α-GaN, Ti$_{i}$, charge +3, spin 1/2, about Cs symmetry, nucleus: Ga with 4 N at 1.84 to 2.04 Å and 1 Ti at 2.51 Å, 2.51 Å from the atom with the most spin, mean of 2 alike by HSE06 (remark: the isotropic part lacks core polarization) => principal ⁶⁹Ga hyperfine value (smallest in size) -11.5 MHz, principal ⁶⁹Ga hyperfine value (middle in size) -14.9 MHz, principal ⁶⁹Ga hyperfine value (largest in size) -16.4 MHz